Simulation summary

Crystal & Space group & Theory & Net magnetic moment [μB per atom] \\
\hline
Si$_{7}$C$_{7}$H$_{9}$ & C2/m & r2SCAN meta-GGA & 0.00 \\
kappa-Co$_{3}$AlC & - & r2SCAN meta-GGA & 0.57 \\
Y$_{2}$Ni$_{2}$In & Cmmm & DFT (PBEsol) & 0.00 \\
Li$_{4}$Sr$_{3}$Ge$_{2}$N$_{6}$ & Cm & r2SCAN meta-GGA & 0.00 \\